Computed values

the reaction AlH3(N(CH3)3)* → AlH2(N(CH3)3)* + H* on Mo(110) precovered with 2.3 (Cp) per nm², 1.75 nm² cell by r2SCAN+rVV10//rev-vdW-DF2 (remark: the same calculation in rev-vdW-DF2 missed its lab check on clean surfaces' barriers; it may split as it lands) → transition-state energy relative to the adsorbed reactant 0.11 eV
HCOOH* dissociation to COOH* + H* on CO/Rh(211) with 9.4 CO species/nm², in-plane cell area 1.07 nm² by optB88-vdW//rev-vdW-DF2 (remark: the same calculation in rev-vdW-DF2 missed its lab check on clean surfaces' barriers; the barrier may be too high, as the path starts above the reactants' lowest state) → transition-state energy relative to the adsorbed reactant 1.06 eV, change in apparent activation energy relative to the clean surface, both measured from the gas phase 1.08 eV
the reaction Al(CH3)2(Cp)* → Al(CH3)(Cp)* + CH3* on Al/Ni-terminated NiAl(110) by r2SCAN+rVV10//rev-vdW-DF2 (remark: the same calculation in rev-vdW-DF2 missed its lab check; an adsorbate's ring lies on the surface, and has nearly left its metal) → transition-state energy relative to the adsorbed reactant 0.63 eV
reaction Ru(EtCp)(dmpd)* → Ru(CH3C(CH)CHC(CH2)CH3)(EtCp)* + H* on Ru(10-15) precovered with 5.9 CO per nm², 1.69 nm² cell, dmpd: 2,4-dimethylpentadienyl by optB88-vdW//rev-vdW-DF2 (remark: the same calculation in rev-vdW-DF2 missed its lab check on clean surfaces' barriers; the barrier may be too high, as the path starts above the reactants' lowest state) → transition-state energy relative to the adsorbed reactant 0.18 eV, change in apparent activation energy relative to the clean surface, both measured from the gas phase 0.29 eV